First-principles data

[PET-MAD-S 1.6 (machine-learned potential)] intermetallic NbVMo3 (110) surface (space group Cmcm, no. 63), film 8.5 angstroms in thickness: surface energy = 2.96 J/m2
[r2SCAN] YZnIn6 (space group P4/mmm): density of states within about 0.4 eV of the Fermi level = 0.457 states/eV per atom